Computed values

With r²SCAN, we obtain for Ta2Co [I4/mcm] an average net Bader charge per Ta atom of 0.65 e and an average net Bader charge per Co atom of -1.30 e. Calculations on Ni₆Ga₈Si [R3̄] with r²SCAN yield a bare plasma frequency ω_pl of 5.13 eV, an rms electron group velocity at E_F of 7.30 ×10⁵ m/s, a λ × ρ_0 of 14.7 ×10⁻¹⁶ Ω m², a lowest free-carrier plasma energy of 4.20 eV, a Drude plasma energy (maximum over directions) of 5.53 eV and an electrical resistivity times electron mean free path (ρ·λ) for transport along the best axis of 13.2 ×10⁻¹⁶ Ω m². Calculations on Cu₅Au₄Al [P1̄] with r²SCAN yield an atomic volume of 14.2 Å³/atom. With r²SCAN, we obtain for TaNi₂Zn [P4/mmm] an elastic constant C11 of 271 GPa, an elastic constant C12 of 152 GPa, an elastic constant C13 of 165 GPa, an elastic constant C33 of 237 GPa, an elastic constant C44 of 125 GPa and an elastic constant C66 of 62.3 GPa.